First-principles data

orthorhombic Cd2ZnTe3 (cadmium zinc telluride) (Imm2, orthorhombic), (100)-oriented surface, 6.7 Å thick layer by PBE (remark: doubtful: it includes the strain energy of another functional's geometry) -> surface energy 0.3 J/m²